Computed values

When orthorhombic La4Ti2N4Te3S [Amm2] is calculated with SevenNet-l3i5 (machine-learned potential), the shear sound speed (polycrystalline) is 2.386 km s⁻¹ and the θD from elastic constants is 284.8 K. We ran PBEsol on Br on the S site (Br_S) (site 3 of 4) in monoclinic indium sulfide In5S7 [C2/m] (1 of 21 replaced) and found that its substitutional energy is -0.08 eV. We ran r2SCAN+SOC on a neutral Sn-on-Ge antisite in Ru2GeSn [P4/mmm] (32-atom cell, from the pure elements) and found that its formation energy E_f is 0.51 eV. When Hf4TaNb3N4 [I4mm] is calculated with r2SCAN+SOC, the formation enthalpy is -1.23 eV per atom. When a neutral Cr vacancy (next to 8 Al and 6 Cr) in CrAl [Pnma] (32-atom cell) is calculated with PBEsol (remark: doubtful), the average outward breathing displacement of the defect's nearest neighbours is -0.096 Å and the max. displacement of host atoms is 1.849 Å. When a neutral Zn vacancy defect (v_Zn) (2-fold site) in orthorhombic ZnSnSiO5 [Amm2] (48-site supercell, all Δμ = 0 relative to the elemental phases) is calculated with PBEsol, the formation energy E_f is 4.28 eV. We ran r2SCAN+SOC on the (010) surface plane of monoclinic Ba2ZnSn intermetallic [P21/m] (slab thickness = 14.4 Å) (remark: doubtful: it includes the strain energy of another functional's geometry) and found that its specific surface energy is 0.56 J/m2. When the (10-10) surface plane of trigonal calcium tin telluride CaSn2Te3 [P-3m1] (slab thickness = 11.6 Å) is calculated with r2SCAN+rVV10, the specific surface energy is 0.54 J/m2.